Simulation summary

Q: What does r²SCAN give for CsCdAuS$_2$ [Cmme, #67]?
A: The E$_{coh}$ is 3.09 eV/atom.

Task: estimate the r2SCAN0 result for cubic NiCr$_2$O$_4$.
Answer: calculated minimum direct band gap 5.46 eV
Experimentally, NiCr2O4 (Fd-3m) has an optical gap of 1.8 eV (spinel, ceramic, 298 K, UV-Vis absorption).

Task: estimate the HSE result for rocksalt SnTe (on the r2SCAN structure) (remark: on the structure from r²SCAN, of the electrons alone, at long wavelengths).
Answer: refractive index 6.53 and birefringence δ 0.000
Experimentally, it has a refractive index of 6.5 (rock salt, 300 K).

Q: What does BLYP give for Ca2Fe2O5 [Pnma]?
A: The bulk modulus B is 113 GPa.